{"compound": "Ti in place of Hf at the 180° domain wall on (010) in polar orthorhombic (Pca21) Hf0.5Zr0.5O2", "system": "with the tetragonal pattern kept and the polar layers in register, cations ordered in planes that alternate along c, charge 0, defect at (0, 0, 0) of the non-polar parent's cell, one defect per 53 Å² of wall, wall moving with oxygen staying in its cation tetrahedron", "method": "LDA on r²SCAN+rVV10 geometries", "remark": "not checked against measurements; may be far too low, as this method favours a form midway through the step", "barrier for the wall to step through the defect (easier direction) [eV]": 0.099, "barrier for the wall to step through the defect (harder direction) [eV]": 0.101, "barrier for the same area of wall without the defect [eV]": 0.080}
{"compound": "Sr in place of Pb at the 180° domain wall on (110) in tetragonal PbTiO3", "system": "with a and b clamped to SrTiO3, charge 0, defect at (0, 0, 0) of the non-polar parent's cell, one defect per 91 Å² of wall", "method": "r²SCAN on r²SCAN+rVV10 geometries", "remark": "not checked against measurements", "barrier for the wall to step through the defect (easier direction) [eV]": 0.305, "barrier for the wall to step through the defect (harder direction) [eV]": 0.306, "highest overall climb for the wall to pass the defect (easier direction) [eV]": 0.450, "highest overall climb for the wall to pass the defect (harder direction) [eV]": 0.450, "barrier for the same area of wall without the defect [eV]": 0.353}
{"compound": "La in place of Hf at the 180° domain wall on (010) in polar orthorhombic (Pca21) HfO2", "system": "with the tetragonal pattern kept and the polar layers in register, at -2% biaxial strain across the polar axis, charge -1, defect at (0, 0, 0) of the non-polar parent's cell, one defect per 52 Å² of wall, wall moving with oxygen staying in its cation tetrahedron", "method": "PBEsol on r²SCAN+rVV10 geometries", "remark": "not checked against measurements; the wall slides freely from some places; uncorrected for its images' field, which can attract the wall", "barrier for the wall to step through the defect (easier direction) [eV]": 0.005, "barrier for the wall to step through the defect (harder direction) [eV]": 0.700, "highest overall climb for the wall to pass the defect (easier direction) [eV]": 0.507, "highest overall climb for the wall to pass the defect (harder direction) [eV]": 0.867}